Computed values

| crystal | symmetry | system | method | remark | result |
|---|---|---|---|---|---|
| Ca2Pt2Bi | C2/c | - | r²SCAN | metallic, and in good metals electrons carry most of the heat | bulk over shear modulus 2.75; longitudinal sound speed 3.37 km/s; transverse sound speed 1.67 km/s; mean sound speed 1.87 km/s; Debye temperature 196 K; minimum lattice thermal conductivity 0.46 W/(m K) |
| Zn13Na | Fm-3c, cubic | - | r²SCAN | - | electrons per atom (filled shells, Zn 3d) 10; band centre from the Fermi level (filled shells, Zn 3d) -7.77 eV |
| CrAgO3F | C2/m, monoclinic | - | r²SCAN | - | electron mass within layers 7.8 m_e; electron density of states mass 5.3 m_e; effective density of conduction states at 300 K 3.1e+20 per cm³; distance to the next conduction band 0.01 eV; hole mass 3.8 m_e; hole mass within layers 2.7 m_e |
| Zn9CuMn2 | P-1, triclinic | - | r²SCAN | - | nearest neighbours (Zn–Zn) 2.63 Å; nearest neighbours (Cu–Zn) 2.64 Å; nearest neighbours (Mn–Mn) 2.64 Å |
| PdRh2Sc4 | R-3m, rhombohedral | - | r²SCAN | - | states at the Fermi level per eV per atom of its element (Sc 3d) 0.53; states at the Fermi level per eV per atom of its element (Rh 4d) 0.12; states at the Fermi level per eV per atom of its element (Pd 4d) 0.056 |
| BaTe3 | P-42_1m, tetragonal | - | r2SCAN+rVV10 | - | hole mass (in the ab plane) 1.2 m_e; hole mass (along c) 1.6 m_e |
| In2AuMg5 | Pbam, orthorhombic | - | r²SCAN | - | interband ε2 (0.5 eV) 157; interband ε2 (0.75 eV) 86; interband ε2 (1 eV) 57; interband ε2 (1.25 eV) 46; interband ε2 (1.5 eV) 36; interband ε2 (2 eV) 20 |
| Rh3PtAg3O8 | C2/m, monoclinic | - | r²SCAN | - | elastic constant (C44) 8.6 GPa; elastic constant (C55) 7.2 GPa; elastic constant (C66) 67.5 GPa; elastic constant (C15) -3.0 GPa; elastic constant (C25) 1.2 GPa; elastic constant (C35) -1.1 GPa |
| Sn3AgCu4La2 | P-4m2, tetragonal | recoil-free γ-ray resonance absorption by tin-119 | r²SCAN | - | mean isomer shift against CaSnO3 or SnO2 1.72 mm/s |
| C10H12MnN2O8S2 | P2_1/c, monoclinic | - | r2SCAN+rVV10 | - | quadrupole coupling size (Mn) 21.5 MHz; highest NQR line (Mn) 5.99 MHz; field gradient Vzz (S) 1.24 ×10²¹ V/m²; field gradient's asymmetry (S) 0.45; quadrupole coupling size (S) 2.08 MHz; highest NQR line (S) 1.07 MHz |
| CdCaNa2F6 | P2_1/c, monoclinic | - | r²SCAN | - | mean electron mass 0.60 electron masses |
| WCoPb2O6 | C2/m, monoclinic | - | r2SCAN+U | - | field gradient Vzz (W) -6.46 ×10²¹ V/m²; field gradient's asymmetry (W) 0.54 |
| Cu3Sc3Ge2Si | P-62m, hexagonal | - | r²SCAN | - | interband ε2 (3 eV) 16; interband ε2 (5 eV) 11 |
| InZrHfC | R3m, rhombohedral | - | r²SCAN | - | unscreened plasma energy of free electrons 3.83 eV; least unscreened plasma energy over polarisations 1.44 eV; lowest plasmon 15.22 eV; sunlight absorbed by an opaque piece 49 %; daylight through a 10 nm film 29 %; width of hyperbolic range 0.08 eV |
| Au3K2 | Immm, orthorhombic | - | r²SCAN | - | plasma frequency 4.20 eV; rms Fermi velocity 9.53 ×10⁵ m/s; resistivity times mean free path 27.6 ×10⁻¹⁶ Ω m²; lowest plasma frequency 2.44 eV; highest plasma frequency 5.00 eV; resistivity times mean free path along best axis 21.2 ×10⁻¹⁶ Ω m² |
| C18H17NO | P-1 | - | r2SCAN+rVV10 | - | quadrupole coupling size (N) 4.38 MHz; highest NQR line (N) 3.42 MHz |